Calculated properties

Calculations on the reaction Al* + PEt3(g) → Al(PEt3)* at a top Al atom (originally bonded to 3 F and 3 O) on fluorinated alpha-Al2O3(0001), 10.2 F/nm² (for a reconstructed variant of the surface, lateral cell area 1.37 nm²) with HSE06-D3(BJ)//r2SCAN+rVV10 (remark: not checked against measurements; the surface has many rebuilt forms, and lower ones may exist) yield an energy of reaction for ligand uptake of -2.44 eV. With rev-vdW-DF2//r2SCAN+rVV10, we obtain for the reaction O-TiI3* + H2O → O-TiI2(OH)* + HI (co-reactant's ligand exchange; following O-H* + TiI4 → O-TiI3* + HI; the grafted Ti is bonded to one O and one OH of the surface) on hydroxylated anatase TiO2(001) with 4.7 terminal OH/nm² (surface cell area 1.28 nm²) (remark: not checked against measurements) an adsorption energy of the reactant before it reacts (negative values mean binding) of -0.82 eV, a net reaction energy including product desorption, from separated reactants to separated products of -0.01 eV, an overall reaction energy at the best site found, separated reactants to separated products of -0.27 eV, an E(adsorbed products) − E(separated reactants), before desorption of -0.07 eV and a desorption energy of the volatile product of 0.06 eV. With RPBE//rev-vdW-DF2, we obtain for the reaction Ni(CO)4* → Ni(CO)3* + CO* on Al/Ni-terminated NiAl(110) precovered with 10.7 H per nm² (0.94 nm² cell) (remark: the saddle has no imaginary mode on a rigid slab; the layer rearranges into a higher form than its reference, and a lower one may exist; the clean surface was searched harder than the layer; the clean surface's value is doubtful) a transition-state destabilisation relative to the clean surface, both energies referenced to the gas (positive = less stable) of 1.52 eV. Calculations on the etch step (*Ge)GeCl3 + *Si-Cl → *Ge-*Si + GeCl4(g), where the two that stay were already bonded before the step (GeCl4 leaving, with a neighbour's Cl; once the site has reacted with 2 HCl) on Si0.5Ge0.5(100)(2×1) with two Cl per dimer (one on each atom) (starting coordination of the Ge site: 3 Cl at 2.15, 2.15, 2.16 Å + 1 Ge at 2.49 Å, scissile bond 2.49 Å, A_cell = 1.22 nm²) with r2SCAN+rVV10 (remark: not checked against measurements; includes the strain of a crowded layer; one random arrangement of the alloy) yield a reaction energy (to the separated products, at the best site found) of 1.74 eV. With DD-r2SCAN, we obtain for the V_Al–C_N pair in wurtzite AlN in No. 186 (M_tot = 0 μ_B at q = 0, M_tot = 1 μ_B at q = -1, metastable state at q = -1) (remark: it has rearranged away from the named sites; one charge is never the lowest (negative U); the same atoms are lower as another defect; such values missed their lab check) an emission FWHM at 0 K for electron capture in charge state 0 of 0.64 eV and an emission bandwidth at 0 K for hole capture by a center of charge -1 of 0.67 eV. Calculations on OH⁻ attack on an InCl2(H2O)-PH2 cluster representing InP with In–P bond rupture in aqueous medium (hydrolysis reaction, 3 additional explicit waters, etchant concentration 1 mol/L) with ωB97M-V/C-PCM//B3LYP-D4 (remark: this method missed its lab check; includes the metal's uptake of water; the metal may hold too few waters) yield a Gibbs free energy of the product complex relative to the separated reactants at 25 °C of -44.8 kJ mol⁻¹. With DFT (r2SCAN), we obtain for the S_O–S_O pair in beta-Ga2O3 (charge-state-specific ground-state geometry) (remark: the pair may not be bound; not checked against measurements) a defect relaxation volume for q = 0 of 22.5 Å3, a rate of change of formation energy with (001) in-plane biaxial tensile strain at charge 0 of -221 meV/% and a strain derivative of the defect formation energy under uniaxial tension along [100], charge state 0 of -4 meV/%. With rev-vdW-DF2, we obtain for the SiHN(CH2CH(CH3)(O))(CH3)2 surface species on nickel (111) an intra-adsorbate Si–H bond length of 1.51 Å. With hybrid DFT (HSE06), we obtain for HfO2:K (6.25 cat%) in the monoclinic P21/c phase with compensating V_O on 4.69% of sites (0 GPa, Hf30K2O61 quasirandom supercell, single configuration) (remark: not checked against measurements) a computed VBM–CBM gap (counting any defect levels) of 5.30 eV. With HSE06-D3(BJ)//r2SCAN+rVV10 with a ωB97M-V cluster correction, we obtain for the etch step (*Ge)(*GeH)2GeH + NH3(g) → (*GeH)2GeH(NH2) + *GeH (NH3 breaking the Ge-Ge back bond) on Ge(110) with a single hydrogen atom chemisorbed on each first-layer germanium atom (1.36 nm² supercell) (remark: not checked against measurements) a ΔE_ads prior to reaction (< 0 when bound) of -0.14 eV and a product energy relative to the separated reactants of 0.85 eV. Calculations on adsorbed atomic N on the (111) surface of Rh in Fm-3m (unreconstructed, with the B step (close-packed, with a triangular microfacet), on the vicinal (332) surface with terraces 12.3 Å wide, one N per 8.0 Å of step) with DFT (PBEsol) (remark: the same calculation in r2SCAN+rVV10 missed its lab check) yield a terrace-to-step segregation energy (lowest-energy site on each, positive for enrichment at steps) of -0.06 eV, a change in step formation energy per unit length when N moves from a terrace site to a step site of 8 meV/Å, a base-10 logarithm of the occupation of the most favourable step site relative to the most favourable terrace site (dilute Boltzmann approximation, 25 °C) of -1.1, a base-10 logarithm of the occupation of the most favourable step site relative to the most favourable terrace site (dilute Boltzmann approximation, 200 °C) of -0.7 and a base-10 logarithm of the occupation of the most favourable step site relative to the most favourable terrace site (dilute Boltzmann approximation, 400 °C) of -0.5. With PBEsol ΔSCF on r2SCAN+rVV10 geometries, we obtain for a Si atom (in C2H6ClSi; bonded to 2 C and Cl, and to C of the surface) of reacted SiMe3Cl (split into C2H6ClSi (on C and Si) and CH3 (on Si)) on bare 4H-SiC(11-20) (coverage 0.93 per nm²) (remark: its lab check passed, but had no case like this; other products may be lower) a Si 2p3/2 binding energy (referenced to the vacuum level of the adsorbate-free surface, calibrated to one measured line) of 106.98 eV and a Si 2p3/2 chemical shift referenced to the substrate's own Si 2p3/2 line of 1.42 eV.